Compound & Space group & System & Functional & Remark & Result & observed \\
\hline
rhombohedral Hg3BeS2Se2 & R3m & - & TPSSh & - & computed VBM–CBM gap 0.35 eV & - \\
monoclinic ordered GaSb0.5As0.5 & Cm & - & MS-PBEl & - & computed VBM–CBM gap 0.00 eV & GaSb0.5As0.5 (alloy, F-43m): band gap 0.81 eV \\
CrMn2Co & Fm-3m & +2.4% biaxial strain in the (110) plane & DFT-LDA & doubtful & DOS near EF (about ±0.2 eV) 0.575 states/eV per atom; average vF 2.743 10⁵ m/s; DOS spin polarization near EF 31.64 %; highest spin magnetic moment among all atomic sites 2.094 Bohr magnetons; MAE per atom (> 0 for easy axis) -0.005 meV/atom; MCA energy density (+ easy axis, − easy plane) -0.076 MJ/m³ & - \\
CuGe4 & P3121 & - & DFT (PBEsol) & - & average volume per atom 17.4 Å^3/atom & - \\
orthorhombic B5Al3PSb7 & Pmm2 & -0.8% uniaxial strain along [100] & r2SCAN meta-GGA & - & computed VBM–CBM gap 0.00 eV & - \\
monoclinic Cd2MgTe3 & C2 & +3% shear strain between [100] and [010] & optB88-vdW & - & effective mass of electrons 0.08 m0 & - \\
TaRuCu4 & F-43m & - & DFT (PBEsol) & - & lowest q = 0 optical phonon frequency ν_opt (minus sign if imaginary) 109.2 cm⁻¹ & - \\
triclinic MnC18N5H16O4 & P-1 & +4.5% uniaxial strain along [001], other dimensions held & mBEEF & doubtful & hole conductivity effective mass (directional harmonic mean) 1.461 m0 & - \\